Computed values

cesium tetrafluoroaluminate (CsAlF4) (I-4m2, No. 119) / PET-MAD-S 1.6 (machine-learned potential) / formation energy -3.55 eV per atom
ordered SnS0.25Se0.25Te0.5 (Pm, No. 6) / DFT-LDA / formation energy -0.30 eV per atom
ordered MnAs0.5P0.5 (P21/c, No. 14), m/n superlattice, m = 2, n = 2 / WC / magnetic moment 0.69 μB per atom
Ge2N2O (Cmc21, No. 36) / PBE+D3(BJ) / hole mass (harmonic mean over directions) 1.545 m_e
In2Al2PNSb2 (P3m1), 2 + 2 superlattice / DFT (PBE) / density of states within about 0.4 eV of the Fermi level 0.139 states/eV per atom
yttrium niobate (YNbO4) (I-4m2, No. 119) / MACE-MPA-0 (machine-learned potential) / formation energy -3.17 eV per atom
molybdenum ditelluride (MoTe2), two-dimensional crystal / rev-vdW-DF2 / electron affinity 3.97 eV
ordered Mo0.5W0.5GeSi (Aem2, No. 39), m/n superlattice, m = 2, n = 2 / DFT (PBEsol) / density 9.443 g/cm³ / mean distance to the nearest neighbour 2.620 Å / lattice constant a 9.195 Å / lattice constant b 4.598 Å / lattice constant c 8.007 Å / mean distance from Mo to its 10 nearest neighbours 2.654 Å
ordered Hf0.5Zr0.5Ta0.5Nb0.5S4 (P2/m, No. 10), m/n superlattice, m = 1, n = 1 / PBE+D3(BJ) / density 5.595 g/cm³ / mean distance to the nearest neighbour 2.484 Å / lattice constant a 6.011 Å / lattice constant b 3.447 Å / lattice constant c 11.46 Å / β of the conventional cell 90.14 °
ZnCdTi2C2Se2 (Pmm2), 1 + 1 superlattice / DFT (PBE) / density of states within about 0.4 eV of the Fermi level 0.162 states/eV per atom
ordered ZnTe0.25S0.25Se0.5 (P3m1, No. 156), m/n superlattice, m = 2, n = 2 / DFT-LDA / formation energy -0.62 eV per atom
ordered Ta0.5Nb0.5C (P321, No. 150) / DFT (PBEsol) / density 10.39 g/cm³ / mean distance to the nearest neighbour 2.154 Å / lattice constant a 5.244 Å / lattice constant c 5.995 Å / mean distance from C to its 5 nearest neighbours 2.175 Å
TaVNb2As2P2 (Pmm2, No. 25), m/n superlattice, m = 1, n = 1 / DFT (PBEsol) / mean distance from V to its 6 nearest neighbours 2.475 Å
GeSc2Se2Te2, two-dimensional crystal / DFT-LDA (remark: doubtful) / ionization energy 5.29 eV
MoS2, sheet / hybrid DFT (HSE06) / ionization energy 6.35 eV
NiTa2 (Fm-3m, No. 225) / DFT (PBE) (remark: doubtful: it includes the strain energy of another functional's geometry) / formation energy 0.33 eV per atom
ordered Hf0.5Zr0.5VSiGe (Pmm2, No. 25), m/n superlattice, m = 2, n = 2 / rVV10 (remark: doubtful: it includes the strain energy of another functional's geometry) / formation energy -0.19 eV per atom
PbZnO2 (P4mm, No. 99) / rev-vdW-DF2 (remark: doubtful) / electron effective mass 0.77 electron masses
cobalt dioxide (CoO2), two-dimensional crystal, bilayer, 180° twist, O on top of O / LDA+U / ionization energy 8.53 eV
NiPt2 (Fm-3m) / DFT (PBEsol) / lattice constant a 5.675 Å / density 16.31 g/cm³ / mean distance to the nearest neighbour 2.457 Å / mean distance from Pt to its 4 nearest neighbours 2.457 Å
ordered GaSb0.5As0.5 (Pmn21, No. 31), m/n superlattice, m = 4, n = 4 / DFT (PBE) / mean distance from As to its 4 nearest neighbours 2.535 Å
Ta2SiS2, two-dimensional crystal, 2L, parallel, top-layer S over bottom-layer Ta / PBE+D3(BJ) / work function 5.09 eV
AgGaSeS (I212121, No. 24), m/n superlattice, m = 1, n = 1 / DFT (PBEsol) / mean distance from Se to its 4 nearest neighbours 2.518 Å
CdMgZn2Se4 (P3m1) / MS2 / computed band gap 1.39 eV
HfZrGeSiO8 (P2), 2 + 2 superlattice / DFT (PBE) / volume 10.3 Å³ per atom
ordered Sn0.25Ge0.75S0.5Te0.5 (Pm, No. 6) / GW (G0W0@PBE) / computed band gap 0.67 eV
ordered Sc0.25Al0.25In0.5N (P2/m, No. 10), m/n superlattice, m = 1, n = 1 / WC / hole mass (harmonic mean over directions) 0.460 m_e
BiSbSTe2, two-dimensional crystal, bilayer, 180° twist, Te on top of Te / optB88-vdW (remark: doubtful) / ionization energy 5.16 eV
GeBi2SeTe3, two-dimensional crystal, two monolayers stacked with a 180° twist, selenium above deeper-lying tellurium / r2SCAN+rVV10 / computed band gap 0.00 eV
WTe2, sheet, two layers, parallel, Te over a hollow / DFT (r2SCAN) (remark: doubtful) / electron affinity 3.63 eV
Mo4S3Se4Te (P3m1) / DFT (r2SCAN) (remark: doubtful: it includes the strain energy of another functional's geometry) / formation energy -0.74 eV per atom
ordered Cd0.5Hg0.5Se0.25S0.25Te0.5 (Pmm2, No. 25), m/n superlattice, m = 2, n = 2 / PET-OMat-S (machine-learned potential) / formation energy -0.33 eV per atom